First-principles data

BEEF-vdW run on tetragonal Au2Zr (space group No. 139), (100) surface plane, 7.1 Å thick film (remark: doubtful: it includes the strain energy of another functional's geometry) finished: surface energy = 1.72 J m⁻²
PBEsol run on tetragonal Al3NiFe2 (space group No. 123), Pb on the Al site (Pb_{Al}) (next to 6 Al and 8 Fe), substitution level 1/12 (remark: doubtful) finished: M_tot per cell = 1.695 μB